DFT results

crystal	space group	functional	shear modulus μ [GPa]	Young's modulus [GPa]	Poisson's ratio ν	calculated density [g cm⁻³]	bulk modulus B [GPa]	universal anisotropy factor AU
Ti4IrAu	P4/mmm	r2SCAN	76.7	199	0.30	9.94	163	1.1
monoclinic Cu6 La6 O17	C2/m	r2SCAN	53.1	140	0.32	6.03	125	0.38
monoclinic Ag1 Bi1 Ca1 Te3	P2₁/m	r²SCAN+rVV10	13.7	36.7	0.34	6.67	37.8	3.4
Ti6CP2	C2/m	r2SCAN	101	251	0.25	4.73	164	0.22